Task: estimate the GGA-PBE result for Lu<sub>4</sub>AlNbO<sub>10</sub> (Cc, no. 9) ((001) plane strained biaxially by +1.5%).
Answer: directionally averaged hole effective mass (harmonic mean) 3.924 m_0 and mean in-plane stress σ<sub>∥</sub> (positive = tensile) 2.184 GPa